First-principles data

LaLu₃O₆ (space group Pmn2₁) | AM05 (remark: doubtful: it includes the strain energy of another functional's geometry) | energy of mixing ΔE_mix (reference states: La₂O₃ and Lu₂O₃, both in space group Pnma): 16.80 meV per atom